Calculated properties

Formula  Symmetry  System  Theory  Remark  ΔE_sub [eV]
MgZn2-type Na₂Ba  -  Mg(Na) (site 1 of 2), 1/24 substitution  optB88-vdW  doubtful: it includes the strain energy of another functional's geometry  -0.15
Cd₂HgSeTe₂  P3m1  Sb(Se) (site 1 of 2), 1/6 substitution  r2SCAN+D3(BJ)  -  2.13
rutile VO₂  -  Cd(V), 1/8 substitution  r2SCAN meta-GGA  doubtful  4.39
Sc12ZrIn3  P4/mmm  Ga substituting for In (site 2 of 2), 1 in 6  HSE06 hybrid DFT  -  0.13
In₄N₂PSb  Amm2  Ru(Sb), 1/4 substitution  r2SCAN+SOC  doubtful: it includes the strain energy of another functional's geometry  0.08
In₄Al₃P₃As₄  Cm  Ge(Al) (site 2 of 3), 1/9 substitution  r2SCAN meta-GGA  -  2.00
TiTaCr₄  F4̄3m  Nb(Ti), 1/4 substitution  DFT-LDA  -  0.38
Sr₂AuZn₅  P2₁/m  Pt(Au), 1/4 substitution  DFT (PBEsol)  -  -0.17
orthorhombic francium palladium telluride Fr2Pd3Te4  Fmmm  Sr incorporated on the Fr sublattice, on 1 of 8 sublattice sites  DFT (PBEsol)  -  0.05
Ge₃Si  R3m  Pb(Ge) (site 4 of 12), 1/36 substitution  HSE06 hybrid DFT  doubtful: it includes the strain energy of another functional's geometry  1.00
Sc2CS  P63/mmc  Sb substituting for S, 1 in 8  MS-B86bl  doubtful: it includes the strain energy of another functional's geometry  4.04
BaCaMnTe₃  Cmcm  Sb(Te) (6-fold site), 1/18 substitution  DFT (PBEsol)  not the ground state  1.41
LiSr₃Be₃B₃O₉F₄  R3m  Cl(F) (3-fold site), 1/8 substitution  MS2  doubtful: it includes the strain energy of another functional's geometry  4.25
Ag2ZnAlF7  Imma  Cd substituting for Ag (8-fold site), 1 in 8  vdW-DF-C09  doubtful: it includes the strain energy of another functional's geometry  -0.67
In₃S₄  I4₁/amd  Ga(In) (6-fold site), 1/12 substitution  SCAN+rVV10  doubtful: it includes the strain energy of another functional's geometry  0.23
FeCo2Ni2  I4mm  Ru substituting for Co (next to 8 Co and 4 Fe), 1 in 18  DFT (PBEsol)  -  0.69